| Crystal | Space group | Case | Functional | Remark | Result |
|---|---|---|---|---|---|
| zircon-type HfSiO4 | - | lanthanum substituting for hafnium, net spin 1 μB at charge 0 and 0 μB at charge -1 | HISS | such values missed their lab check | emission FWHM at 0 K for electron capture in charge state 0 0.65 eV |
| rhombohedral LaAlO3 | R-3c | Fe on Al's site, net spin 3 μB at charge +2 and 2 μB at charge +1 | HSE06 | the spin is unsure; such values missed their lab check | emission FWHM at 0 K for electron capture in charge state +2 0.47 eV |